DFT results

With DD-RSH-CAM, we obtain for Bi substituting for Zn in cubic ordered Mg₀.₁₂₅Zn₀.₈₇₅Se (F-43m, no. 216) (an ordered alloy, on the 4b site with 4 Se neighbours at a mean 2.47 Å) (remark: a lower state may be missing) a zero phonon line (hole capture at charge 0) of 2.45 eV, a relaxation energy (hole capture at charge 0) of 0.66 eV, a mean phonon energy (hole capture at charge 0) of 15 meV, a lower bound on the Huang Rhys factor (hole capture at charge 0) of 44.8, a classical barrier to nonradiative capture (hole capture at charge 0) of 1.22 eV and an emission peak if radiative (hole capture at charge 0) of 1.79 eV.
Calculations on Li substituting for Al in cubic ordered AlSb₀.₇₅As₀.₂₅ (P-43m, no. 215) (an ordered alloy) with DD-RSH-CAM yield a zero phonon line (electron capture at charge -1) of 0.93 eV, a relaxation energy (electron capture at charge -1) of 0.18 eV, a mean phonon energy (electron capture at charge -1) of 32 meV, a lower bound on the Huang Rhys factor (electron capture at charge -1) of 5.7, a classical barrier to nonradiative capture (electron capture at charge -1) of 0.78 eV and an emission peak if radiative (electron capture at charge -1) of 0.75 eV.
With r2SCAN+rVV10 with HSE06 band edges, we obtain for Bi substituting for In in cubic ordered In₀.₇₅Al₀.₂₅As (P-43m, no. 215) (an ordered alloy) a zero phonon line (hole capture at charge 0) of 0.68 eV, a relaxation energy (hole capture at charge 0) of 0.09 eV and an emission width at 300 K (hole capture at charge 0) of 0.16 eV.
With HSE06, we obtain for Ta substituting for Zr in zircon (ZrSiO₄) (remark: this method missed its lab check on levels) a zero phonon line (hole capture at charge 0) of 4.73 eV, a relaxation energy (hole capture at charge 0) of 0.91 eV, a mean phonon energy (hole capture at charge 0) of 96 meV, a lower bound on the Huang Rhys factor (hole capture at charge 0) of 9.5, a classical barrier to nonradiative capture (hole capture at charge 0) of 3.98 eV and an emission peak if radiative (hole capture at charge 0) of 3.81 eV.
With DD-RSH-CAM, we obtain for Ir substituting for Al in tetragonal ordered AlSb₀.₅As₀.₅ (P-4m2, no. 115) (an ordered alloy) a zero phonon line (electron capture at charge +1) of 1.13 eV, a relaxation energy (electron capture at charge +1) of 0.18 eV, a mean phonon energy (electron capture at charge +1) of 25 meV, a lower bound on the Huang Rhys factor (electron capture at charge +1) of 7.2, a classical barrier to nonradiative capture (electron capture at charge +1) of 1.22 eV and an emission peak if radiative (electron capture at charge +1) of 0.95 eV.
Calculations on a Mo interstitial in cubic ordered In₀.₂₅Al₀.₇₅P (P-43m, no. 215) (an ordered alloy) with HSE06 (remark: a lower state may be missing; this method missed its lab check on levels) yield a zero phonon line (hole capture at charge 0) of 1.27 eV, a relaxation energy (hole capture at charge 0) of 0.17 eV, a mean phonon energy (hole capture at charge 0) of 42 meV, a lower bound on the Huang Rhys factor (hole capture at charge 0) of 4.2, a classical barrier to nonradiative capture (hole capture at charge 0) of 1.72 eV and an emission peak if radiative (hole capture at charge 0) of 1.09 eV.
With HSE06, we obtain for Sb substituting for Ti in rhombohedral barium titanate (remark: this method missed its lab check on levels) a zero phonon line (hole capture at charge 0) of 3.49 eV, a relaxation energy (hole capture at charge 0) of 0.94 eV, a mean phonon energy (hole capture at charge 0) of 80 meV, a lower bound on the Huang Rhys factor (hole capture at charge 0) of 11.7, a classical barrier to nonradiative capture (hole capture at charge 0) of 1.75 eV and an emission peak if radiative (hole capture at charge 0) of 2.56 eV.
Calculations on a Pt interstitial in ferroelectric lithium niobate with r2SCAN with HSE06 band edges (remark: a lower state may be missing; the guest may have taken a host atom's site) yield a zero phonon line (hole capture at charge 0) of 2.93 eV, a relaxation energy (hole capture at charge 0) of 1.05 eV, a mean phonon energy (hole capture at charge 0) of 48 meV, a lower bound on the Huang Rhys factor (hole capture at charge 0) of 21.9, a classical barrier to nonradiative capture (hole capture at charge 0) of 0.85 eV and an emission width at 300 K (hole capture at charge 0) of 0.62 eV.
Calculations on Pd substituting for Al in CuAu-I Ga₀.₅Al₀.₅As (an ordered alloy) with DD-RSH-CAM yield a zero phonon line (electron capture at charge 0) of 1.18 eV, a relaxation energy (electron capture at charge 0) of 0.23 eV, a mean phonon energy (electron capture at charge 0) of 24 meV, a lower bound on the Huang Rhys factor (electron capture at charge 0) of 9.5, a classical barrier to nonradiative capture (electron capture at charge 0) of 1.01 eV and an emission peak if radiative (electron capture at charge 0) of 0.95 eV.
Calculations on Sb substituting for Mg in tetragonal ordered Mg₀.₅Zn₀.₅Se (P-4m2, no. 115) (an ordered alloy) with DD-RSH-CAM yield a zero phonon line (hole capture at charge 0) of 2.50 eV, a relaxation energy (hole capture at charge 0) of 0.77 eV, a mean phonon energy (hole capture at charge 0) of 16 meV, a lower bound on the Huang Rhys factor (hole capture at charge 0) of 47.3, a classical barrier to nonradiative capture (hole capture at charge 0) of 0.97 eV and an emission peak if radiative (hole capture at charge 0) of 1.73 eV.
With HSE06, we obtain for a N interstitial in orthorhombic perovskite lead zirconate (Pbam, no. 55) (remark: a lower state may be missing; this method missed its lab check on levels) a zero phonon line (electron capture at charge 0) of 2.20 eV, a relaxation energy (electron capture at charge 0) of 1.26 eV, an emission peak if radiative (electron capture at charge 0) of 0.95 eV and an emission width at 300 K (electron capture at charge 0) of 0.72 eV.
With DD-RSH-CAM, we obtain for Br on N's site in GaAl7N8 (Cm) (an ordered alloy, on the 4b site with 3 Al + 1 Ga neighbours at a mean 1.90 Å) a zero phonon line (hole capture at charge +1) of 4.88 eV, a relaxation energy (hole capture at charge +1) of 1.18 eV, a mean phonon energy (hole capture at charge +1) of 75 meV, a lower bound on the Huang Rhys factor (hole capture at charge +1) of 15.8, a classical barrier to nonradiative capture (hole capture at charge +1) of 2.88 eV and an emission peak if radiative (hole capture at charge +1) of 3.69 eV.
With r2SCAN with HSE06 band edges, we obtain for Rh on Cu's site in Cu2O (Pn-3m) a zero phonon line (electron capture at charge +1) of 1.21 eV, a relaxation energy (electron capture at charge +1) of 0.09 eV and an emission width at 300 K (electron capture at charge +1) of 0.16 eV.
Calculations on Re substituting for Ta in ferroelectric lithium tantalate (R3c, no. 161) with DD-RSH-CAM yield a zero phonon line (hole capture at charge +1) of 3.33 eV, a relaxation energy (hole capture at charge +1) of 1.13 eV, a mean phonon energy (hole capture at charge +1) of 90 meV, a lower bound on the Huang Rhys factor (hole capture at charge +1) of 12.5, a classical barrier to nonradiative capture (hole capture at charge +1) of 1.08 eV and an emission peak if radiative (hole capture at charge +1) of 2.20 eV.
Calculations on Sb on Al's site in luzonite Ga3AlAs4 (P-43m) (an ordered alloy) with r2SCAN with HSE06 band edges yield a zero phonon line (electron capture at charge +2) of 0.87 eV, a relaxation energy (electron capture at charge +2) of 0.18 eV, a mean phonon energy (electron capture at charge +2) of 24 meV, a lower bound on the Huang Rhys factor (electron capture at charge +2) of 7.4, a classical barrier to nonradiative capture (electron capture at charge +2) of 0.66 eV and an emission width at 300 K (electron capture at charge +2) of 0.24 eV.
Calculations on Ir on Ti's site in cubic SrTiO3 (Pm-3m) with HSE06 (remark: a charge may not be stable) yield a zero phonon line (hole capture at charge 0) of 1.69 eV, a relaxation energy (hole capture at charge 0) of 0.85 eV, a mean phonon energy (hole capture at charge 0) of 79 meV, a lower bound on the Huang Rhys factor (hole capture at charge 0) of 10.8, a classical barrier to nonradiative capture (hole capture at charge 0) of 0.21 eV and an emission peak if radiative (hole capture at charge 0) of 0.84 eV.